SrLaO4 in Cm, No. 8, +0.75% (100) biaxial strain by PET-OMat-S (machine-learned potential) (remark: without LO-TO splitting) → highest optical phonon frequency at Γ 1028 1/cm
B2PAs in P-4m2, No. 115, under an applied pressure of 12 GPa by r2SCAN meta-GGA → atomic volume 11.8 Å3/atom
NiPtAg2O4 in P2/m, No. 10, under uniaxial strain of +1.5% in the [010] direction by DFT (PBEsol) → lowest Γ-point phonon frequency excluding acoustic modes (imaginary reported as negative) 14.67 1/cm
ordered In0.5Ga0.5N in R-3m, No. 166 by DFT (PBEsol) → atomic volume 11.0 Å3/atom
Pb2Zn2Se3Te in C2 by MACE-MPA-0 (machine-learned potential) → lowest Γ-point phonon frequency excluding acoustic modes (imaginary reported as negative) 24.33 1/cm
ScAlPAs in P3m1, No. 156 by DFT-LDA → electron effective mass m* 0.70 m_0
Sc6BiSbPS3 in C2, No. 5 by DFT (PBEsol) → electronic density of states near the Fermi level (within about 0.4 eV) 0.427 states/eV per atom, Hill-averaged shear modulus GH 51.35 GPa, E_Hill 128.7 GPa, highest phonon frequency at q = 0 for the cell used in the calculation 323.9 1/cm, mixing energy relative to Sc6Bi2PS3 and Sc6Sb2PS3 in the C2/m structure 0.719 meV/atom, Poisson's ratio (Voigt–Reuss–Hill average) 0.253
Mg3Hg2ZnS6 in P3m1, No. 156, using the Cd3Hg2ZnS6 cell parameters by DFT (PBEsol) → computed smallest valence-to-conduction band gap at the same k-point 0.578 eV
V8Au in I4/mmm, No. 139, -1% (001) biaxial strain by PET-OMat-S (machine-learned potential) → energy relative to the unstrained structure 2.029 meV/atom, average of the two in-plane principal stresses (tension taken as positive) -2.361 GPa
Lu2In in P63/mmc by r2SCAN meta-GGA → ρ0 × λ (∥ c) 10.19 10⁻¹⁶ Ω m²
Rb2LiAlF6 in Fm-3m, No. 225 by HSE06 hybrid DFT → computed smallest valence-to-conduction band gap at the same k-point 9.760 eV
RuRhPtAl3 in Amm2, No. 38, +3% (001) biaxial strain by HSE06 hybrid DFT → electronic density of states near the Fermi level (within about 0.2 eV) 0.169 states/eV per atom, energy relative to the unstrained structure 27.54 meV/atom, average of the two in-plane principal stresses (tension taken as positive) 10.34 GPa